- ferroelectric orthorhombic hafnium dioxide, silicon atom occupying a hafnium lattice site (Si_Hf), charge -2, C1 symmetry, atom: the defect's Si, with 3 O as neighbours: r²SCAN on-site IFC along the stiffest principal axis (rest of the lattice fixed) 18.7 eV/Å², on-site force constant along the intermediate principal axis (all other atoms fixed) 15.3 eV/Å², lowest eigenvalue of the single-atom Hessian (all other atoms frozen) 12.4 eV/Å²
- dissociation of adsorbed AlH₂I into AlH₂* and I* on Al-terminated Ni₂Al₃(10-11): rev-vdW-DF2 (remark: this method puts whole depositions too far uphill) ΔE of reaction with adsorbates at infinite separation -0.21 eV
- the transition state in the aqueous cleavage of the Si-N bond of Si(SiH3)3-NHSiH3 (a cluster model of silicon-rich nitride) by water (helped by H3PO4), 3 further explicit waters, etchant at 1 mol/L, direct path with no adduct; at this point: Si-O forms, Si-N breaks and H transfer: B3LYP-D4/C-PCM distance between the central Si and the leaving N 2.477 angstrom, absolute value of the imaginary frequency 258 cm⁻¹, r(Si–O, forming) 1.866 angstrom, bond angle between the attacking and departing groups 179 deg
- a-HfO₂/a-In₂O₃ stack, In atom (bonded to 5 O at 2.07 to 2.43 Å; 2.5 Å from the defect's centre; 3.1 Å into the amorphous In2O3 from the interface) at an O vacancy (charge +2; 1.3 Å into the amorphous In2O3 from the interface) in a stack: PBEsol ΔSCF on HSE06 geometries (remark: atoms' shifts narrowly missed their lab check; one small model of the interface; includes a wider rearrangement of the stack) In 3d chemical shift relative to the same atom in the absence of the defect 0.63 eV, initial-state contribution to the In 3d core-level shift relative to the same atom without the defect 0.65 eV, final-state contribution to the In 3d core-level shift relative to the same atom without the defect -0.02 eV
- amorphous phase of In-Ga-Zn-O with 1:2:1 cation stoichiometry, O atom (neighbours Ga at 1.80 Å (which has 5 O), In at 2.13 Å (5 O), In at 2.25 Å (4 O); 3.41 Å from the defect) at an O vacancy with one H 3.9 Å away (charge -1; as H on metal; the missing O was bonded to 2 Ga and 1 Zn; the metals nearest to the vacant site are Ga at 1.3 Å, Ga at 2.1 Å, In at 2.1 Å, Ga at 3.3 Å and Ga at 3.4 Å): HSE06 ΔSCF on r2SCAN geometries (remark: not checked against measurements; a learned potential made the glass; metals trap two of the electrons, and in HSE06 such forms are almost never as stable as charge +1; without the cell's charged background, about 0.2 eV higher per unit of positive charge) XPS chemical shift ΔEb of the O 1s level relative to its mean in the defect-free film -1.03 eV
- SnS-type Janus monolayer Sn₂STe having Sn–S atoms on the top face and Sn–Te atoms on the bottom face, second-lowest form kept from a search in a 2×2 cell, on the polar form's lattice, space group Cmm2: r2SCAN+rVV10 (remark: not checked against measurements; only roughly relaxed, and may have returned to the polar or another known form) magnitude of the vacuum-level offset between its two sides 0.00 V, out-of-plane distance Δz between the two surface atomic planes 2.90 angstrom
- bare θ-TaN(0001), ending in Ta, surface Ta atom (bonded to 3 N, and to 2 C and 2 O of the adsorbate; 0.1 Å above the adsorbate-free surface's top heavy atom) beside reacted Mo(CO)6 (split into C5MoO5 (on Ta) and CO (on Ta)), coverage = 1.12/nm2: r2SCAN+rVV10 (remark: the surface is metastable, as it has a lower form; other products may be lower) length of the shortest tantalum–nitrogen bond 2.21 angstrom, largest bond length d(Ta–N) 2.32 angstrom, min. Ta-C bond length (C in adsorbate) 2.30 angstrom, Ta-C bond length to adsorbate (max) 2.41 angstrom, min. Ta-O bond length (O in adsorbate) 2.30 angstrom, Ta-O bond length to adsorbate (max) 2.32 angstrom
- polar orthorhombic (Pca21) HfO₂ with Y on 3.12% of the cation sites and P on 3.12% of the cation sites, 0 GPa, one Hf₃₀YPO₆₄ quasirandom supercell, spatially uniform +P to −P switching, tetragonal pathway: DFT-LDA (remark: not checked against measurements; probably an upper bound) activation barrier for ferroelectric switching 29.0 meV per formula unit
- bare Al(111) substrate, ordered monolayer of the phosphonic acid C11H23O3P (R-PO(OH)2 → RPO3H* + ½ H2, R = undec-10-enyl), 4.84 molecules per square nanometre, with 1 in the computational cell: rev-vdW-DF2 (remark: this kind of calculation missed its lab check; such changes were mostly too negative; a thicker slab binds a little more weakly) Φ_coated − Φ_uncoated -1.74 eV
- oxygen vacancy near the a-SiO₂/β-Ga₂O₃(010) interface, 5.8 Å from interface 1 in a-SiO₂, coordinated by 2 Si: HISS (remark: one site in one model; a metastable level in HSE06; the same calculation in HSE06 missed its lab check) (+1/0) charge transition level above the VBM of β-Ga₂O₃ 2.47 eV
- (2×1)-reconstructed Ge(100) surface with each dimer capped by one OH and one H and all OH on the same side of the row, band of the Ge-O stretch of OH bonded to Ge (3 modes per cell) at the reacting site after the step O-H* + SiMe3(NMe2) → O-SiMe3* + HNMe2, cell covering 1.3 square nanometres: rev-vdW-DF2 (remark: the product may have lower forms) average interatomic distance in the bonds that stretch 1.830 angstrom
- amorphous In-Ga-Zn oxide (In:Ga:Zn = 5:1:6), O atom (bonded to 2 In and 1 Zn; to 2 In and 2 Zn without the defect; 2.98 Å from the defect) at an O vacancy holding one H (charge +1; as H on metal; the missing O was bonded to 1 In and 2 Zn; nearest metals Zn at 1.9 Å, Zn at 2.0 Å, In at 2.3 Å, Zn at 2.8 Å and Zn at 3.1 Å): HSE06 on r2SCAN geometries (remark: such values missed their lab check; a learned potential made the glass; includes a lasting rearrangement of the glass; the sign means little, as η is near 1) ¹⁷O quadrupolar coupling constant C_Q 4.68 MHz
- cubic gallium(III) phosphide, oxygen-oxygen pair (O_P–O_P), charge -2, C1 symmetry, local vibrational mode: the 5th highest of 5, in a phonon gap: r²SCAN (remark: the cell may be too small) fraction of the mode's kinetic energy on the defect O atom that is farther from its nearest Ga 0.28, mode kinetic energy fraction on the defect O with the shorter nearest-neighbor O–Ga distance 0.21, kinetic energy fraction of the mode localized on the larger contributor of the 2 Ga neighbors at 1.98 Å from the defect O 0.09, kinetic energy fraction of the mode localized on a P atom near the defect 0.08, fractional contribution to the mode kinetic energy from a Ga neighbour 1.88 Å away from the O of the defect 0.06, mode KE fraction on one Ga at 1.98 Å from defect O (lower of 2 values) 0.03
- wurtzite gallium(III) nitride, arsenic-nitrogen pair (As_N–Nᵢ), net spin moment: 0 μB for charge +1, 1 μB for charge 0, metastable defect configuration for charge +1: HISS (remark: the pair isn't bound at some charges; such values missed their lab check) emission linewidth at 0 K for electron capture by the +1 charge state 0.42 eV, 0 K emission peak width (FWHM) for capture of a VBM hole by the 0 charge state 0.40 eV
- bare Pt(111), one impact of a neutral 4 eV Xe atom, incident at 45° from the normal, on a line that passes 1.61 Å from Pt at the top and 0.84 Å from Pt at the top, slab at 0 K, at the moment of the greatest force on the projectile: PBEsol on r2SCAN geometries (remark: not checked against measurements; one trajectory, not a mean) potential energy relative to the slab at rest and the projectile at infinity 1.02 eV
- antipolar Pbca-ZrO₂ with 6.25% of the host cations replaced by aluminum and 6.25% by tantalum, film constrained in plane to the (001) net of the polar phase, biaxially strained by 0%, own lowest-energy orientation, alloy modeled by one Zr₂₈Al₂Ta₂O₆₄ SQS: HSE06 on r2SCAN+rVV10 geometries (remark: not checked against measurements) total energy relative to the ferroelectric orthorhombic (Pca2_1) film 26.6 meV per formula unit
- palladium monosilicide (Pnma), free-standing (010) slab, 0.52 nm thick,, thickness of 3 atomic planes: RPBE on rescaled r2SCAN geometries (remark: this method missed its lab check on elements' work functions) electron work function 4.45 eV
- loss of one H atom from adsorbed CH₃OH to the Ir(111) surface, leaving CH₂OH* and H*, at an oxygen precoverage of 9.7 atoms per nm², 1.03 nm² of surface per periodic cell: harmonic transition-state theory on optB88-vdW//rev-vdW-DF2 (remark: the same calculation in rev-vdW-DF2 missed its lab check on clean surfaces' barriers; the barrier may be too high, as the path starts above the reactants' lowest state; the layer rearranges into a higher form than its reference, and a lower one may exist; the search may have missed a lower arrangement of the layer) log10 of the reactive sticking probability at 300 °C, assuming no blocking by the layer -9.7
- indium(III) phosphide (F-43m), As_In at the In core of the 30° Shockley partial dislocation, Burgers vector 1/6⟨112⟩, line along ⟨110⟩, glide plane (111), core structure: glide set, with its core atoms paired along the line, one defect per 16.7 Å of line: HSE06 on r2SCAN geometries (remark: the same calculation in r2SCAN missed its lab check in Si; includes the potential of a charged line, which depends on the cell) binding energy of the defect to the dislocation, positive for attraction, Fermi level 65% of the way from VBM to CBM, charge state +2 at the core vs +1 in the bulk 1.77 eV, defect–dislocation binding energy for q = +2, positive for attraction 2.02 eV, defect–dislocation binding energy for q = +1, positive for attraction 1.52 eV
- Co on W's site beside an adatom of H in free-standing monolayer 2H-WSe2: HSE (remark: such values missed their lab check) ε(0/+) − Ev 0.32 eV, Ec − ε(0/+) 1.76 eV, vacuum-referenced (+1/0) charge transition level -5.16 eV, ε(-/0) − Ev 1.29 eV, Ec − ε(-/0) 0.78 eV, vacuum-referenced (0/-1) charge transition level -4.18 eV
- bare Ta(110), surface Ta atom (bonded to 10 Ta, and to N of the adsorbate; 0.2 Å above the adsorbate-free surface's top heavy atom; one of 2 alike) beside reacted N2O (split into N2 (on Ta) and O (on Ta)), coverage 0.81 per nm²: r2SCAN ΔSCF on r2SCAN+rVV10 geometries (remark: other products may be lower) Ta 4f7/2 BE (vs. EF, one-point calibration to experiment) 22.49 eV, XPS chemical shift of Ta 4f7/2 from the substrate component 0.92 eV, Ta 4f7/2 BE shift from the substrate line (initial-state part only) 0.97 eV, final-state (screening) contribution to the Ta 4f7/2 binding energy shift from the substrate line -0.05 eV
- free-standing (-111) slab of monoclinic (P21/c) ZrO₂ with 6 cation layers, clean film with 2 Lu on the Zr sublattice and 1 O vacancy per cell (A = 44 Å²), Lu in the cation layer nearest the vacuum: r2SCAN+rVV10 (remark: not checked against measurements) Lu incorporation energy from bixbyite Lu₂O₃ with monoclinic ZrO₂ formed -0.062 eV per Lu, change in E_vac(dopant side) − E_vac(far side) due to doping -0.78 eV
- amorphous phase of In-Ga-Zn-O with 1:3:6 cation stoichiometry, Zn atom (neighbours O at 1.90, 1.91, 1.92 and 2.33 Å; nearest metal Zn at 2.76 Å; 2.14 Å from the defect) at an O vacancy (charge +2; the missing O was bonded to 1 Ga and 3 Zn; nearest metals Zn at 2.0 Å, Zn at 2.1 Å, Zn at 2.1 Å, Ga at 2.5 Å and Zn at 3.2 Å): LAK on r2SCAN geometries (remark: such values missed their lab check; a learned potential made the glass) ⁶⁷Zn quadrupolar coupling constant C_Q 37.6 MHz, EFG tensor asymmetry 0.21
- gold (Fm-3m), fluorine in an interstitial position (Fᵢ), in 1 bar HF + 1 bar H₂, provided no compound precipitates: r2SCAN+rVV10 on rescaled r2SCAN geometries (remark: not checked against measurements) log₁₀ solubility of F (F/host atomic ratio) at 100 °C -39.3, log₁₀ solubility of F (F/host atomic ratio) at 400 °C -23.6, log₁₀ solubility of F (F/host atomic ratio) at 800 °C -16.2
- Al(N(CH₃)₂)3* + ZrI₄* → Al(N(CH₃)₂)3I* + ZrI₃* on Al-terminated D0_23 ZrAl₃(110): harmonic transition-state theory on RPBE//rev-vdW-DF2 (remark: a lower path, on which other bonds change too, may exist) common logarithm of the rate constant of the forward reaction in s⁻¹ per site, at 200 °C and unit coverages -3.4, common logarithm of the rate constant of the forward reaction in s⁻¹ per site, at 300 °C and unit coverages -0.6, common logarithm of the rate constant of the forward reaction in s⁻¹ per site, at 400 °C and unit coverages 1.4, log10 of the reverse rate constant in s⁻¹ at 300 °C, per site at unit coverages 2.9
- (001)-oriented ferroelectric PbZr₀.₅Ti₀.₅O₃ film (P4mm) sandwiched between short-circuited rhodium-terminated RhAl(001) electrodes, 16 cation planes thick, ending in (Zr,Ti)O2 below and PbO above, ordered alloy, CsCl-type RhAl strained to fit the film, abrupt single-domain model, at the bottom electrode: PBEsol with a finer k-mesh on r2SCAN+rVV10 geometries (remark: the same calculation in r2SCAN+rVV10 missed its lab check; the electrode is strained by up to 5.2%; a band edge is near the Fermi level in r2SCAN+rVV10, so carriers may spill into the film; includes any change in the interface's bonding) electron barrier with polarization pointing away from the electrode minus that with it pointing toward the electrode 1.43 eV
- gas-phase dissociative ionization e⁻ + IrCp(CO)(thf) → Ir(CO)(thf)⁺ + Cp + 2 e⁻, thf: tetrahydrofuran: r2SCAN-D4//ωB97X-D3(BJ) (remark: not checked against measurements) 0 K thermochemical threshold energy 10.07 eV
- Si₃N₄ on the polar planes of Al₀.₂₅Ga₀.₇₅N, N atom (bonded to 1 H at 1.00 Å and 2 Si at 1.67 to 1.73 Å; bonded to the added H; 3.9 Å into the amorphous Si3N4 from the interface at the N face (000-1) of Al0.25Ga0.75N) at interstitial H (charge +1; 4.7 Å into the amorphous Si3N4 from the interface at the N face (000-1) of Al0.25Ga0.75N) in a stack: HSE06 ΔSCF (remark: atoms' shifts narrowly missed their lab check; one small model of the interface; includes this model's interface dipole) N 1s core-level shift (CLS) from the mean binding energy inside the Al₀.₂₅Ga₀.₇₅N in the absence of the defect 0.40 eV
- freestanding Hf₀.₅Zr₀.₅O₂ membrane with (100) faces and 6 cation layers, derived from the antipolar orthorhombic Pbca polymorph, 2 peroxo-type O adatom(s) per 27 Å² surface cell on each side, layer-by-layer Hf/Zr ordering, indices of the 10.0 × 5.2 × 5.1 Å bulk cell: r2SCAN+rVV10 (remark: the same calculation in HSE06 missed its lab check; the k-mesh can miss a band edge) depth of the bulk valence band maximum below the average of the two surface vacuum levels 9.57 eV
- dititanium nitride (P4₂/mnm), (001) cleavage, anti-rutile-type structure, cut between atomic planes 1.51 Å apart, with Ti and N outermost on both sides: r²SCAN (remark: r2SCAN probably overstates the clean faces' magnetism) traction at a rigid opening displacement of 0.15 Å 24.1 GPa, traction at a rigid opening displacement of 0.3 Å 38.2 GPa, traction at a rigid opening displacement of 0.45 Å 44.9 GPa, traction at a rigid opening displacement of 0.6 Å 46.7 GPa, traction at a rigid opening displacement of 0.8 Å 44.0 GPa, traction at a rigid opening displacement of 1.05 Å 35.5 GPa
- amorphous phase of In-Ga-Zn-O with 3:2:1 cation stoichiometry, O atom (of a hydroxyl; neighbours Ga at 2.04 Å (which has 5 O), Zn at 2.19 Å (5 O), In at 2.21 Å (7 O); H at 0.974 Å; 0.97 Å from the defect) at interstitial H (charge +1; as a hydroxyl; nearest metals Zn at 2.3 Å, Ga at 2.4 Å, In at 2.6 Å, Ga at 3.0 Å and In at 3.0 Å), broadening = 1 eV, energy calibrated to expt. ZnO peak: r2SCAN with half a core hole (remark: not checked against measurements; a learned potential made the glass) oxygen K-edge photoabsorption cross section at peak 1 of 3 1.07 Mb, maximum cross-section σ_max of O K-edge absorption peak 2 of 3 1.38 Mb, O K-edge XANES peak cross-section (peak 3 of 3) 0.77 Mb
- HfF₄(100), reaction Hf(OiPr)2* + F* + iPrOH(g) → Hf(OiPr)3* + HF(g) at a top Hf atom (originally bonded to 6 F), simulation cell with a 1.52 nm² cross-section parallel to the surface: ωB97M-V//r2SCAN+rVV10 (remark: not checked against measurements; a state may be metastable) reaction energy ΔE for taking up the ligand 0.62 eV